{"formula": "GaAlP2", "sg": "P3m1", "xc": "GGA-PBEsol", "hole mass (harmonic mean over directions) [m_e]": 0.322}
{"formula": "HfSnS4", "sg": "P-3m1", "case": "-1% uniaxial strain parallel to [11-20]", "xc": "PET-OMat-S+D3(BJ) (machine-learned potential)", "energy relative to the unstrained cell [meV/atom]": 0.876, "uniaxial stress, positive in tension [GPa]": -1.285}
{"formula": "MoSe2", "case": "atomically thin sheet", "xc": "HSE06@PBE", "ionization potential [eV]": 5.39}
{"formula": "ZrVN2", "sg": "P4/mmm", "xc": "MACE-MPA-0 (machine-learned potential)", "remark": "not the ground state", "elastic constant C44 [GPa]": 82.00, "Poisson's ratio (Hill average)": 0.309, "longitudinal speed of sound in a polycrystal [km/s]": 7.447, "transverse speed of sound in a polycrystal [km/s]": 3.916, "elastic Debye temperature [K]": 590.6}
{"formula": "PtCo2Si3", "sg": "P4/mmm", "xc": "r2SCAN meta-GGA", "remark": "doubtful: it includes the strain energy of another functional's geometry", "energy of formation [eV per atom]": -0.24}
{"formula": "Ba2Ta2O7", "sg": "Imma", "case": "+0.75% equibiaxial strain in (010)", "xc": "r2SCAN meta-GGA", "lattice constant a [Å]": 7.710, "lattice constant b [Å]": 10.63, "lattice constant c [Å]": 8.042, "density [g/cm³]": 7.542, "mean distance to the nearest neighbour [Å]": 2.088, "shortest distance from Ta to its first shell of neighbours [Å]": 1.941}
{"formula": "Hg2SeTe", "sg": "R3m", "case": "lattice fixed to that of Cd2SeTe", "xc": "Stillinger-Weber (force field)", "remark": "without LO-TO splitting", "top optical phonon [cm⁻¹]": 207}
{"formula": "CuInSSe", "sg": "Pmm2", "xc": "r2SCAN meta-GGA", "energy of formation [eV per atom]": -0.60}